Within rVV10, Bi4S3SeTe2 (R3m) is found to have a mean electron effective mass of 0.27 electron masses.